[GGA-PBEsol] Al2BiLa3O12Sc2 [P-4, tetragonal] (remark: doubtful: the cell and its end members may not have kept one structure): formation energy referenced to the I4/m phases of La2ScAlO6 and Bi2ScAlO6 = -0.416 meV/atom
[SevenNet-0 (machine-learned potential)] AlBiLaO6Sc [I-4, tetragonal]: formation energy referenced to the I4/m phases of La2ScAlO6 and Bi2ScAlO6 = 3.072 meV/atom